an O vacancy with 2 Al in place of 2 Hf beside it near the interface of amorphous HfO2 on amorphous SiO2, 1.2 Å into the amorphous HfO2 from interface 1; HSE06 (remark: one site in one model; a nearby site is lower; a lower state of another sort isn't counted; a lower structure may be missing; includes a wider rearrangement of the stack; a hybrid's energy for a metal is a doubtful reference; not checked against measurements); passivation reaction energy (negative if exothermic) exchanging atoms with fcc Al and hcp Hf (Fermi level at mid-gap of amorphous HfO2) 2.15 eV